Simulation summary

Within r2SCAN+rVV10, K₃TlPo₂ (Ibam) is found to have a mean Bader atomic volume of potassium of 25.3 Å3, a mean Bader atomic volume of thallium of 37.3 Å3 and a mean Bader atomic volume of polonium of 67.4 Å3.
Within DFT-r2SCAN, CuNb₃Se₆ (P6₃/mcm) is found to have a mean Bader atomic volume of copper of 12.0 Å3, a mean Bader atomic volume of niobium of 14.2 Å3 and a mean Bader atomic volume of selenium of 25.0 Å3.